Calculations on W2S3Se (R3m) (R3m order with 5% unlike pairs) with HISS+SOC (remark: doubtful: it includes the strain energy of another functional's geometry) yield a relative energy taking the R3m atomic ordering with 20% unlike-species pairs as zero of -0.061 meV per atom.